Computed values

intermetallic BaPdSn3, (100) slab, ~10 Å thick / HSE06 / work function 3.83 eV
Ag2CuSnSe4 (I-42m), (100) surface, 11.4 Å film / r2SCAN / work function 5.10 eV
(110)-oriented intermetallic MgZrCo2 surface (Fm-3m, no. 225), 4.3 Å thin film / LDA / work function 3.98 eV
TaTe3 (tantalum telluride) (P2_1/m, no. 11), atomically thin sheet, 2-layer / optB86b-vdW / work function 4.58 eV